With HSEsol, we obtain for indium monosulfide (#160) (-3.6% biaxial strain in the (0001) plane, other dimensions held) a theoretical lowest direct band-gap energy E_dir of 2.126 eV. In the lab, unstrained InS (β, orthorhombic) shows a smallest direct gap of 2.58 eV.
With LAK, we obtain for Ta2Mo2CN3 (#6) (remark: doubtful: it includes the strain energy of another functional's geometry) an E_form of -0.74 eV/atom.
With mBEEF, we obtain for LaCo2PbSi (#107) (remark: doubtful: it includes the strain energy of another functional's geometry) an E_form of -0.35 eV/atom.
With r²SCAN+SOC, we obtain for Mg4SrEr (I-4m2) a net magnetization of 0.45 μ_B/atom.
With PBEsol, we obtain for LiTaN2 (#122) a me* of 0.49 m0.
With PET-OMat-S (machine-learned potential), we obtain for Nb3VAu4 (#139) an incompressibility of 154 GPa.
Calculations on Mg3AlB8 (#191) with LDA yield a DOS within ~0.4 eV of EF of 0.179 states/eV per atom.
With AM05, we obtain for BaZnOSe (Cmcm) an E_form of -1.82 eV/atom.